DFT results

Crystal	Symmetry	observed	Theory	Remark	net spin moment [μB/atom]
AlMn$_2$V	Fm-3m	saturation moment per atom 0.485 μB (L21, 5 K)	LDA (VWN)	doubtful	0.51
BaMoAsO6	P312	-	DFT-PBEsol	-	0.01
Al$_4$C$_2$FeMn$_3$Y$_2$	Fmmm	-	AM05	-	0.18
CaCoOS	Cmc2$_1$	-	DFT-PBEsol	-	0.00